Computed values

crystal & symmetry & functional & remark & E$_f$ [eV/atom] & experiment \\
\hline
Co3Pt2Ni & P3m1 & SevenNet-l3i5 (machine-learned potential) & - & -0.01 & - \\
ordered Ga$_{0.5}$Al$_{0.5}$Bi & #25 & BEEF-vdW & - & 0.05 & - \\
C$_6$H$_8$I$_4$Hg$_2$N$_2$ & #2 & LDA & doubtful: it includes the strain energy of another functional's geometry & -0.26 & - \\
CaZnGa$_3$ & #119 & PET-MAD-S 1.6 (machine-learned potential) & - & -0.43 & - \\
ordered Cs$_{0.75}$Rb$_{0.25}$Br & #229 & SCAN & - & -2.09 & - \\
BaTa7O9 & P4/mmm & PBEsol & - & -2.37 & - \\
MgZr$_3$C$_2$ & #194 & PBEsol & - & -0.67 & - \\
PbVO$_3$ & #123 & OFR2 & - & -2.02 & - \\
Cs$_3$SO$_4$F & #140 & PBEsol & - & -2.12 & - \\
Mg6Te5Se & C2/m & PBEsol & - & -0.89 & - \\
Pb$_3$HgSSe$_3$ & #8 & r2SCAN & - & -0.55 & - \\
NaHSe & Cc & PET-OMAD-S (machine-learned potential) & - & -0.57 & NaHSe (phase not stated): formation enthalpy -27.8 kcal/mol (298 K) \\